First-principles data

rev-vdW-DF2 predicts that SiH3Cl adsorbed on Co/Si-terminated CoSi(100) precovered with 2.6 acac per nm² (1.56 nm² cell, acac: acetylacetonate) has a d_min(Si–Co), adsorbate Si to surface Co of 2.21 Å, a shortest adsorbate-surface Si-Si bond length of 2.55 Å, a d_min(H–Co), adsorbate H to surface Co of 1.53 Å, a d_min(H–Si), adsorbate H to surface Si of 1.83 Å, a r_max(Si–H), adsorbate-internal bonds of 1.80 Å and a silicon–chlorine bond length in the adsorbate of 2.10 Å.